[r2SCAN+rVV10] Tl2TeBr2Cl4 (space group I4/m): magnitude of e²qQ/h at the Br site = 232 MHz, highest nuclear quadrupole resonance frequency of bromine = 116 MHz, principal component of the electric field gradient at the chlorine site = 15.3 ×10²¹ V/m², ηQ(Cl) = 0.13, magnitude of e²qQ/h at the Cl site = 30.1 MHz, highest nuclear quadrupole resonance frequency of chlorine = 15.1 MHz
[r²SCAN] Ti2MnIr2AuGa2 (space group Pmm2), 193Ir Mössbauer spectrum: average isomer shift relative to Ir metal = 0.26 mm/s
[HSE] Tl2CrCl5 (space group P4/mmm): calculated Eg^dir = 2.62 eV, calculated SOC-corrected band gap = 2.59 eV
[r2SCAN+rVV10 shifted to the HSE06 gap] Ba2Ag2ThSe5 (space group C2/m): n (E ∥ a, λ = 589 nm) = 2.74, n(589 nm, E ⊥ ab) = 2.79, refractive index n along [010] at λ = 589 nm = 2.84
[r²SCAN] InNbS2 (space group P-6m2): ⟨V_Bader⟩(In) = 26.6 Å3, ⟨V_Bader⟩(Nb) = 12.9 Å3, ⟨V_Bader⟩(S) = 21.9 Å3
[r²SCAN] Sr14Al8As3 (space group R-3): E_form = -0.57 eV per atom
[r2SCAN+rVV10] Pu2NBr3 (space group C2/m): electron effective mass for density of states calculations = 9.4 m_0, effective density of states for electrons at T = 300 K = 7.2e+20 per cm³, energy of the next same-spin conduction band above the lowest conduction band = 0.00 eV, exchange splitting between the conduction band minima of the two spin channels = 0.59 eV, mh = 5.3 m_0, m*_DOS,h = 4.9 m_0
[r²SCAN] Sc2PdCuGa4 (space group Amm2): interband imaginary permittivity ε″ at 0.5 eV = 42, interband imaginary permittivity ε″ at 0.75 eV = 30, interband imaginary permittivity ε″ at 1 eV = 37, interband imaginary permittivity ε″ at 1.25 eV = 32, interband imaginary permittivity ε″ at 1.5 eV = 30, interband imaginary permittivity ε″ at 2 eV = 24